First-principles data

formula  space group  method  calculated energy gap [eV]
Pd8Au2Al  C2/m  r²SCAN  0.0